Computed values

We ran r²SCAN+rVV10 on Ta0.51Ti0.28Al0.16Nb0.05O2.2 glass (remark: a learned potential made the glass; this method failed its lab check; its conductivities tend to be low) and found that its thermal conductivity at 100 K from Allen-Feldman theory is 0.379 W m-1 K-1, its thermal conductivity at 150 K from Allen-Feldman theory is 0.531 W m-1 K-1, its thermal conductivity at 200 K from Allen-Feldman theory is 0.643 W m-1 K-1, its thermal conductivity at 250 K from Allen-Feldman theory is 0.726 W m-1 K-1, its thermal conductivity at 400 K from Allen-Feldman theory is 0.871 W m-1 K-1 and its thermal conductivity at 500 K from Allen-Feldman theory is 0.919 W m-1 K-1.